DFT results

Task: estimate the SevenNet-l3i5 (machine-learned potential) result for the neutral aluminum vacancy (V_Al) in In5AlP5Sb [No. 156] (48-atom cell, from the pure elements).
Answer: formation enthalpy 3.7 eV

Task: estimate the HSE06 result for the (11-20) surface of MgYPt4Al2 [R-3m] (10.7 Å film).
Answer: N(E) within ~0.2 eV of E_F 0.352 states/eV per atom